Computed values

Task: estimate the BEEF-vdW on rescaled rev-vdW-DF2 geometries result for Nb in place of one Ti atom 1.0 Å below the Si-terminated C49-TiSi2(021) surface (axes a < c < b) (remark: the same calculation in rev-vdW-DF2 missed its lab check on pure metals; the real surface would probably be partly covered by its own adatoms).
Answer: substitution energy (Nb taken from solid Nb, Ti returned to solid Ti) 0.22 eV and segregation energy (from the like site 4.5 Å deep, negative if this site is favored) -0.04 eV

Q: What does RPBE on rescaled rev-vdW-DF2 geometries give for Pt substituting for one N atom 4.3 Å below the (100) surface of TiN (remark: the same calculation in rev-vdW-DF2 missed its lab check on pure metals)?
A: The substitution energy (Pt taken from solid Pt, N returned to gaseous NH3 minus 3/2 H2) is 5.54 eV.

Task: estimate the BEEF-vdW on rescaled rev-vdW-DF2 geometries result for a single Hf-for-Si substitution 5.0 Å under the mixed Si–Ti termination of TiSi(210) (axes b < c < a) (remark: the same calculation in rev-vdW-DF2 missed its lab check on pure metals).
Answer: substitution energy (Hf taken from solid Hf, Si returned to solid Si) 3.50 eV

Q: What does PBEsol on r²SCAN geometries give for Zr-for-Ta substitution in amorphous TaB2 (mean over sites) (remark: not checked against measurements; a learned potential made the glass)?
A: The substitution energy (against bulk Zr and bulk Ta) is -0.52 eV.